According to r2SCAN+rVV10, MoNSn (space group P-3, No. 147) has a V/N of 19.1 Å3/atom.
According to DFT-r2SCAN, TiNb4Te2S6 (space group P63/mmc) has a V/N of 19.7 Å3/atom.